Computed values

crystal; space group; system; functional; nearest-neighbor distance averaged over all atoms [Å]; film thickness t from the outermost nuclear positions [Å]; min. internuclear distance [Å]
Sc3S2; R-3c, No. 167; (0001) face, 5.8 Å thick film; DFT-r2SCAN; 2.502; 5.746; 2.498